Calculated properties

compound	symmetry	method	remark	result
diplatinum silicide	No. 139	RPBE on rescaled r²SCAN geometries	not checked against measurements	bulk Sharvin conductance per unit area in the [11-1] direction at 300 K 0.784 ×10¹⁵ S/m²
Ta2Si	I4/mcm	PBEsol on rescaled r²SCAN geometries	not checked against measurements	bulk Sharvin conductance per unit area in the [001] direction at 300 K 0.501 ×10¹⁵ S/m²
ditantalum nitride	No. 164	PBEsol on rescaled r²SCAN geometries	not checked against measurements	bulk Sharvin conductance per unit area in the [11-2-3] direction at 300 K 0.853 ×10¹⁵ S/m²
Al3Ir	No. 194	r2SCAN	not checked against measurements	bulk Sharvin conductance per unit area in the [1-100] direction at 300 K 0.234 ×10¹⁵ S/m²
purple plague	No. 225	PBEsol on rescaled r²SCAN geometries	not checked against measurements	bulk Sharvin conductance per unit area in the [1-21] direction at 300 K 0.746 ×10¹⁵ S/m²
W2N	I41/amd	r2SCAN	not checked against measurements	bulk Sharvin conductance per unit area in the [100] direction at 300 K 0.879 ×10¹⁵ S/m²